{"compound": "alpha-Al2O3", "space_group": "R-3c", "system": "Pt on Al's site, charge -3, Pt relaxed off the site", "method": "PBEsol", "4th shortest Pt···O contact distance among O atoms adjacent to Pt or to its initial position [Å]": 2.69, "Pt–O bond-stretching force constant (4th closest O atom among the neighbours of Pt and of its original site) [eV/Å²]": 2.9, "5th shortest Pt···O contact distance among O atoms adjacent to Pt or to its initial position [Å]": 2.95, "Pt–O bond-stretching force constant (5th closest O atom among the neighbours of Pt and of its original site) [eV/Å²]": 1.1, "6th shortest Pt···O contact distance among O atoms adjacent to Pt or to its initial position [Å]": 2.96, "Pt–O bond-stretching force constant (6th closest O atom among the neighbours of Pt and of its original site) [eV/Å²]": 0.8}